Formula & Space group & System & Method & Remark & Result \\
\hline
trigonal CsRbPtC₂ & P3m1 & (112̄0) face, 8.2 Å film & GW (G0W0@r2SCAN) & - & calculated bandgap 1.41 eV \\
trigonal magnesium orthosilicate & P3̄m1 & Sb on the Si site, 1 in 6 & HSE06 & doubtful: it includes the strain energy of another functional's geometry & substitutional energy 7.20 eV \\